crystal & symmetry & functional & reflectance (450 nm) [%] & reflectance (550 nm) [%] & reflectance (633 nm) [%] & reflectance (650 nm) [%] \\
\hline
La6GeAs2Se3 & C2/m & r2SCAN+rVV10 & 30 & 26 & 24 & 24 \\
SrAg4Sn2 & P42/mnm & DFT-r2SCAN & 56 & 61 & 58 & 57 \\
YPdPtIn & P-6m2 & DFT-r2SCAN & 40 & 43 & 55 & 57 \\
Y2AgIn & Fm-3m & DFT-r2SCAN & 46 & 46 & 49 & 51 \\